DFT results

CoNi5Zn6 (No. 65) by PET-OMat-S (machine-learned potential) → volume per atom 12 Å^3/atom
Au2Ag3 (C2/m) by r2SCAN → volume per atom 17 Å^3/atom
Mn2Fe5Co (No. 107) by PET-OMat-S (machine-learned potential) → volume per atom 11 Å^3/atom
ordered Ba0.75Sr0.25RhCoSn2 (No. 107) by r2SCAN+rVV10 → volume per atom 22 Å^3/atom
TiMo3W2PtAl (Pm) by PBEsol → volume per atom 15 Å^3/atom
Cu2CdSiO4 (No. 31) by PBEsol → volume per atom 12 Å^3/atom
LaYPo2 (No. 123) by PBEsol → volume per atom 33 Å^3/atom
ordered Mg0.4Cd0.4Hg0.2Te (No. 44) by HSE06 → volume per atom 35 Å^3/atom
InGa2P2Sb (No. 44) by r2SCAN → volume per atom 25 Å^3/atom
CaPtP (P213) by PBEsol → volume per atom 20 Å^3/atom
SrAuCuSi2 (No. 119) by r2SCAN → volume per atom 19 Å^3/atom
Bi2Ti2O7 (No. 12) by r2SCAN+D3(BJ) (remark: doubtful: it relaxed to a cell whose proportions differ from the given one's by over 8%) → volume per atom 14 Å^3/atom